1. an O vacancy in a stack of monoclinic HfO2(010) between TiN(001) electrodes with 3.7 more O per nm², 9.6 Å from the electrode's outer plane at interface 1, in the monoclinic HfO2, at a site bonded to 4 Hf, 9.4×10¹³ per cm²: HSE06 (remark: one site in one model) defect charge q for the Fermi level at that of the electrode 0.00 e, change in the electrode's Bader electron count caused by the defect 0.00, d_min(Hf–Hf) across the vacancy 3.38 Å